DFT results

MoCu2Se4 in P-42m, vacant Se site (Va_Se)
functional: HSE06
transition level above valence band (+1/0): 0.15 eV
transition level below conduction band (+1/0): 1.21 eV

Tb3Si2S8I(110) surface in C2/c, outermost layer I, subsurface Tb
functional: r2SCAN
surface energy: 0.38 J/m²

forsterite (Mg2SiO4) in Pnma, substitutional Li on the Mg site (Li_Mg), 4a site at x = 0, y = 0, z = 0, growth conditions giving the lowest defect formation energy
functional: r2SCAN with HSE06 band edges
remark: further charges may be stable
formation energy with Fermi level in mid gap: -0.06 eV

rock-salt SrO in Fm-3m, substitutional F on the O site (F_O)
functional: HSE06
transition level above valence band (+1/0): 4.77 eV
transition level below conduction band (+1/0): 0.02 eV